DFT results

Ba2P2TeO9 in P-1, triclinic, Te antisite on the Ba site
functional: hybrid DFT (HSE06)
remark: further charges may be stable
ε(2+/0) − E_v: 2.63 eV
E_c − ε(2+/0): 2.53 eV
ε(0/−) − E_v: 3.72 eV
E_c − ε(0/−): 1.44 eV
ε(−/2−) − E_v: 4.11 eV
E_c − ε(−/2−): 1.05 eV

Li2Ti6O13 in C2/m, monoclinic, (010) surface, top layer Li2Ti6O13, then Li2Ti6O13
functional: DFT (r2SCAN)
offset of occupied surface levels above the VB edge: 0.36 eV
direction-averaged surface stress (tensile positive): 2.0 N/m

Ba3Ti2O7 in Fmm2, Ti vacancy
functional: hybrid DFT (HSE06)
remark: further charges may be stable
ε(2+/0) − E_v: 1.07 eV
E_c − ε(2+/0): 2.80 eV
ε(0/3−) − E_v: 1.44 eV
E_c − ε(0/3−): 2.43 eV
ε(3−/4−) − E_v: 1.49 eV
E_c − ε(3−/4−): 2.38 eV

Lu4Zr3O12 in P1, triclinic, (1-32) surface, top layer O, then Lu4Zr3O11 and, on the other side, top layer Lu4Zr3O11, then O
functional: DFT (r2SCAN)
surface energy averaged over both terminations: 1.46 J m-2
offset of occupied surface levels above the VB edge: 0.61 eV
energy separation of unfilled surface states below the conduction-band bottom: 0.34 eV
mean direction-averaged surface stress (tensile positive): 1.3 N/m

AgHgPS4 in Pc, (001) surface, ending in half a plane of Hg over S
functional: DFT (r2SCAN)
surface energy averaged over both terminations: 0.31 J m-2
mean direction-averaged surface stress (tensile positive): 0.1 N/m

sulvanite-type Cu3VTe4, neutral vacancy on the Te sublattice, Te-rich
functional: r2SCAN+rVV10
formation enthalpy: 3.50 eV

PtS2 in R-3m, rhombohedral, F at the S position
functional: r2SCAN+rVV10 with HSE06 band edges
luminescence band width at room temperature for capture of a hole by the defect with charge 0: 0.29 eV

Tm4O4(BO3)Cl in P2_1/c, monoclinic, O antisite on the Cl site, at the defect's most favorable μ limit
functional: r2SCAN with HSE06 band edges
defect formation energy at mid-gap: 0.54 eV

SrLaMgTaO6 in Pc, monoclinic, Y at the Sr position
functional: r2SCAN with HSE06 band edges
remark: further charges may be stable
luminescence band width at room temperature for capture of a hole by the defect with charge 0: 0.68 eV

tetragonal SnO in P4/nmm, tetragonal, C–vacancy pair moving on the O sublattice, q=0
functional: hybrid DFT (HSE06)
2D migration barrier in the (0 0 1) plane: 1.06 eV
energy of the highest saddle point for an impurity jump: 1.05 eV

Na3OCl in Pm-3m, Cl vacancy
functional: r2SCAN with HSE06 band edges
unpaired-electron count n_unp at a net charge of +1: 0.00
unpaired-electron count n_unp at a net charge of 0: 1
unpaired-electron count n_unp at a net charge of -1: 0.00

C12H24MgO2 in P-1, triclinic, (111) surface, top layer H (out of H6C3), then H, H2C (out of H8C5), H6C4 (out of H8C5), H, H5C3 (out of H6C3) and HO, from the bulk band edges
functional: r2SCAN+rVV10
ionization potential (IP): 3.75 eV

monoclinic RbTaO3 in C2/m, monoclinic, Ti at the Ta position, 4h site at (0, 0.19, 0.5), under the most favorable growth conditions for the defect
functional: r2SCAN with HSE06 band edges
defect formation energy at mid-gap: 0.23 eV

A15 Mo3Ga, (211) surface, top layer Mo, then MoGa
functional: DFT (r2SCAN)
work function φ: 4.23 eV

cubic perovskite LaAlO3, Al–La antisite pair, charge: 0
functional: DFT (r2SCAN)
remark: ends as another defect, in which an exchanged atom lies far from the site that it was given
defect formation energy E_form of a closely spaced antisite pair: 12.09 eV

C40 TaSi2 in P6222, (10-10) surface, ending in Ta over 2 Si
functional: DFT (r2SCAN)
work function φ: 3.78 eV
observed: TaSi2 (P6222): work function = 4.71 eV (298 K)

HfO2 in Pca21, vacancy of Hf next to a vacancy of O
functional: hybrid DFT (HSE06)
remark: the host may rearrange around v_Hf–v_O(0)
ε(0/2−) − E_v: 1.49 eV
E_c − ε(0/2−): 4.60 eV

SrHfxZr1−xO3 (x = 0.5) in I4/mcm, tetragonal, random-alloy phase
functional: hybrid DFT (HSE06)
remark: The cell didn't keep the structure that is given, since the atoms of one kind of site moved 0.35 Å together, so its values are those of a distorted form
calculated VBM–CBM gap: 5.51 eV

monoclinic Y2O3 in C2/m, monoclinic, Zr at the Y position, 4i site at (0.47, 0, 0.19)
functional: r2SCAN with HSE06 band edges
remark: further charges may be stable
zero-phonon energy for hole capture at a centre of charge 0: 4.61 eV
reorganisation energy λ for hole capture by a centre of charge 0: 1.13 eV
mean phonon energy E_ph for capture of a hole by the 0 charge state: 61 meV
Huang–Rhys factor (lower bound) for hole capture in the 0 charge state: 18.5
classical nonradiative hole-trapping barrier (defect charge 0 before capture): 2.69 eV
luminescence band maximum for radiative capture of a hole by the defect with charge 0: 3.48 eV

WO(PO4) in Pna2_1, orthorhombic, (100) surface, top layer O, then P, from the bulk band edges
functional: r2SCAN+U
ionization potential (IP): 8.08 eV

Ag2SbBS4 in Pmn21, (010) surface, ending in 2 Ag over 2 S, from the bulk band edges
functional: DFT (r2SCAN)
CBM depth below vacuum: 4.19 eV

Sr2CuInO3S in P4/nmm, tetragonal, (101) surface, top layer O, then In, from the bulk band edges
functional: DFT (r2SCAN)
CBM depth below vacuum: 2.43 eV

V5MoFe2 in I4/mmm, (001) surface, ending in VMoFe2 over 4 V
functional: DFT (r2SCAN)
work function φ: 3.42 eV

Ca3Pd2 in R-3, rhombohedral, (11-26) surface, top layer Ca3Pd, then Ca3Pd4
functional: DFT (r2SCAN)
outward displacement of the outermost Pd atoms relative to the slab centre: -0.37 Å